[HSE06+D3] C3H3BrN2O3 [P21/m]: calculated VBM–CBM gap = 4.32 eV
[SOGGA] Mg3Cu4Sn [I4/mmm]: density of states within about 0.2 eV of the Fermi energy = 0.250 states/eV per atom
[r2SCAN meta-GGA] MgPbP2 [I-42d], +0.8% uniaxial strain along [001]: atomic volume = 26.5 Å³ per atom
[SCAN] Hf4PtPd [P4/mmm]: density of states within about 0.2 eV of the Fermi energy = 0.529 states/eV per atom